Calculated properties

When LiCr3O8 in Pnnm (+1% uniaxial strain along [001]) is calculated with PBEsol (remark: not the ground state), the volume is 12 Å³ per atom.
We ran MACE-MPA-0 (machine-learned potential) on Pd₄InGa in P6̄m2, No. 187 and found that its formation energy is -0.5 eV per atom.
When PdPtTe₂ in P3̄m1, No. 164 (under an applied pressure of 4 GPa) is calculated with PBEsol, the volume is 21 Å³ per atom.
We ran PBE0 on ScInSi₂O₇ in C2, No. 5 (biaxially strained by +2% in the (010) plane) and found that its computed band gap is 6.1 eV.